First-principles data

When a (001) film of SrLaI4 (about 9 Å thick, with P for the outermost I) is calculated with PBE, the average nearest-neighbour interatomic distance is 3.077 Å, the thickness d from the bottommost to the topmost atom is 7.974 Å and the first-neighbor distance from a substitutional site to the film's host atoms is 2.539 Å.
When tetragonal hafnium titanate (HfTiO4) (I-4m2) is calculated with PBEsol, the volume per atom is 12.6 Å^3/atom.
We ran PBEsol on the monoclinic titanium iridium silicide TiIrSi2(010) surface (P21/m) (8.0 Å film) and found that its surface energy is 1.56 J/m².
We ran PBE+D3 on the tetragonal Cd2ZnSSe2(100) surface (I-4m2) (10.5 Å film) (remark: doubtful: it includes the strain energy of another functional's geometry) and found that its surface energy is 0.51 J/m².